Simulation summary

compound & space group & functional & result \\
\hline
Ra₂BiI & R3̄m & hybrid DFT (HSE06) & calculated least direct gap 1.44 eV \\
Rb2NiPdF6 & P4/mmm & hybrid DFT (HSE06) & calculated least direct gap 3.71 eV; density 4.97 g/cm³ \\
NaLiAl₂S₄ & Pc & r²SCANh & calculated least direct gap 5.29 eV; density 2.05 g/cm³; energy above competing phases 15 meV/atom \\
CaIn₂Se₄ & R3̄m & hybrid DFT (HSE06) & calculated least direct gap 0.88 eV; density 4.52 g/cm³; energy above competing phases 23 meV/atom \\
NaIO3 & R3m & hybrid DFT (HSE06) & calculated least direct gap 3.17 eV \\
Cs₆FeMo₂O₁₀ & P1̄ & r²SCAN+U & calculated least direct gap 2.08 eV \\
Rb₃PdH₅ & P4/mbm & DFT (r2SCAN) & calculated least direct gap 3.07 eV \\
La2NiCoO6 & P21/c & hybrid DFT (HSE06) & calculated least direct gap 2.37 eV; density 7.17 g/cm³ \\
Ba₂Be₂HfO₆ & R3̄m & DFT (r2SCAN) & calculated least direct gap 5.29 eV \\
LuZnON & P3m1 & hybrid DFT (HSE06) & calculated least direct gap 3.15 eV \\
In2TeS & Pm & hybrid DFT (HSE06) & calculated least direct gap 1.24 eV \\
CsLaCu₂S₄ & Pc & hybrid DFT (HSE06) & calculated least direct gap 2.31 eV \\
Rb₂CuRhBr₆ & Fm3̄m & HSEsol & calculated least direct gap 1.43 eV; density 5.08 g/cm³; energy above competing phases 69 meV/atom \\
MgSn₂F₆ & P1̄ & DFT (r2SCAN) & calculated least direct gap 4.00 eV \\
LiYTe₂ & R3̄m & hybrid DFT (HSE06) & calculated least direct gap 2.89 eV; density 5.11 g/cm³; energy above competing phases -25 meV/atom \\
MgTlBi & Pnma & r²SCANh & calculated least direct gap 0.49 eV; density 8.11 g/cm³ \\
ScAl₄CON₃ & R3m & hybrid DFT (HSE06) & calculated least direct gap 3.35 eV \\
SrLa₂O₄ & I4̄2d & hybrid DFT (HSE06) & calculated least direct gap 5.43 eV \\
NaB₂CO₅ & P1 & hybrid DFT (HSE06) & calculated least direct gap 5.54 eV \\
bromide of Millon's base (Hg₂NBr) & - & hybrid DFT (HSE06) & calculated least direct gap 2.42 eV \\
half-Heusler NbCoGe & - & hybrid DFT (HSE06) & calculated least direct gap 2.00 eV \\
Ac3NS3 & C2/m & hybrid DFT (HSE06) & calculated least direct gap 2.70 eV \\
TlCuZn₂Te₄ & I4̄2m & hybrid DFT (HSE06) & calculated least direct gap 0.81 eV \\
RbMgSb & P4/nmm & hybrid DFT (HSE06) & calculated least direct gap 1.69 eV \\